## pristine β-Ga2O3(010), Hf atom (bonded to 4 Cl, and to 2 O of the surface) of intact adsorbed HfCl4, coverage 0.73 per nm²
r2SCAN+rVV10 results
remark: the surface is metastable, as it has a lower form; at best metastable, as a reacted form is lower; a bond of the surface opens
d_min(Hf–Cl): 2.31 Å
maximum Hf–Cl bond length: 2.68 Å
shortest Hf–O bond length to the surface: 2.06 Å
longest Hf–O(surf) bond length: 2.10 Å
height above the topmost non-hydrogen atom of the adsorbate-free surface: 1.7 Å